AgAuS [Cmcm] was studied in MS2 (remark: doubtful: it includes the strain energy of another functional's geometry), where its formation energy equals 0.17 eV/atom.
C3Si5 [P3m1] was studied in DFT (PBEsol), where its formation energy equals 0.49 eV/atom.
Within DFT (PBE), cubic perovskite HfS3Sr is found to have a formation energy of -1.77 eV/atom.
Within PBE+D3(BJ), GeLi2MgO4 [C2/m] is found to have a formation energy of -2.17 eV/atom.
Within RPBE, Ba2BiNbO6 [P4/mmm] (remark: doubtful: it includes the strain energy of another functional's geometry) is found to have a formation energy of -2.33 eV/atom.
Within vdW-DF-C09, SSe3W2 [P-6m2] (P-6m2-type order, 15% pairs of dissimilar atoms) (remark: doubtful: it includes the strain energy of another functional's geometry) is found to have a formation energy of -0.67 eV/atom.
Within PBE+U, CrKO7V2 [P2/c] is found to have a formation energy of -2.37 eV/atom.
CGe2Si4 [Cm] was studied in DFT (PBEsol) (remark: doubtful: it includes the strain energy of another functional's geometry), where its formation energy equals 0.20 eV/atom.
Within DFT (PBEsol), NbO6SbSr2 [Pmm2] is found to have a formation energy of -2.46 eV/atom.
MoS2Te2V [P3m1] was studied in PBE+D3(BJ), where its formation energy equals -0.60 eV/atom.
Ni2Si3 [P-3m1] was studied in SevenNet-l3i5 (machine-learned potential), where its formation energy equals -0.33 eV/atom.
Within r2SCAN meta-GGA, AlLa2LuO6 [Pm] (remark: doubtful: it includes the strain energy of another functional's geometry) is found to have a formation energy of -3.54 eV/atom.
ThVB4 [Cmmm] was studied in r2SCAN meta-GGA, where its formation energy equals -0.70 eV/atom.
CoFeNiPt [Pmmm] was studied in TPSS (remark: doubtful: it includes the strain energy of another functional's geometry), where its formation energy equals -0.14 eV/atom.
BaLi2Se4Sn [I-42m] was studied in DFT (PBE), where its formation energy equals -1.18 eV/atom.
Cl3Mg2PSn [P4/mmm] was studied in PET-MAD-S 1.6 (machine-learned potential), where its formation energy equals -1.21 eV/atom.
Fe6AgNi [P-6m2] was studied in revTPSS (remark: doubtful: it includes the strain energy of another functional's geometry), where its formation energy equals 0.31 eV/atom.
Within PW91, NbO8Ta2W [P2/m] is found to have a formation energy of -2.47 eV/atom.
CoFe2Pt [Pmmm] was studied in SCAN (remark: doubtful: it includes the strain energy of another functional's geometry), where its formation energy equals -0.27 eV/atom.
WVS4 [P-6m2] was studied in PBE+D3(BJ), where its formation energy equals -0.98 eV/atom.
Ga2MgP2 [R-3m] was studied in DFT-LDA, where its formation energy equals -0.40 eV/atom.
ZnSnSb2 [I-42d] was studied in revPBE+D3 (remark: doubtful: it includes the strain energy of another functional's geometry), where its formation energy equals 0.01 eV/atom.
Within revTPSS, AlTi3 [I4/mmm] (remark: doubtful: it includes the strain energy of another functional's geometry) is found to have a formation energy of -0.26 eV/atom. When AlTi3 (ε) is measured, the formation enthalpy is -110 kJ/mol.
Within DFT-LDA, HgPb5Se5Te [P3m1] is found to have a formation energy of -0.27 eV/atom.
Within PET-MAD-S 1.6+D3(BJ) (machine-learned potential), Cd3HgSe6Zn2 [P3m1] is found to have a formation energy of -0.67 eV/atom.
A nanosheet of PtSSe was studied in DFT (PBE), where its formation energy equals -0.37 eV/atom.
Al4GaInN6 [Cm] was studied in PET-MAD-S 1.6 (machine-learned potential), where its formation energy equals -1.19 eV/atom.
Bi2GaInSe6 [P-6m2] was studied in DFT (PBE), where its formation energy equals -0.31 eV/atom.
HfPtS2Se2 [C2/m] was studied in PBE+D3(BJ), where its formation energy equals -0.90 eV/atom.
Within DFT (PBE), MoSSe3Sn [P3m1] (remark: doubtful: it includes the strain energy of another functional's geometry) is found to have a formation energy of -0.26 eV/atom.
Within SCAN, ZrSnSe4 [P2/m] (remark: doubtful: it includes the strain energy of another functional's geometry) is found to have a formation energy of -0.87 eV/atom.
Within MACE-MPA-0 (machine-learned potential), antiperovskite Ca3PbO [Pm-3m] is found to have a formation energy of -1.62 eV/atom.